Computed values

At the hybrid DFT (HSE06) level, Mn on Ga's site next to Sn on Ga's site in wurtzite GaN (P63mc) (charge 0, spin 5/2, about C1 symmetry, nucleus: Ga with 4 N at 1.90 to 1.96 Å, 3.17 Å from the atom with the most spin, mean of 2 alike) (remark: the isotropic part lacks core polarization) shows an isotropic ⁶⁹Ga hyperfine coupling a of 9.01 MHz and an axial ⁶⁹Ga hyperfine coupling b (A∥ = a + 2b) of 0.62 MHz.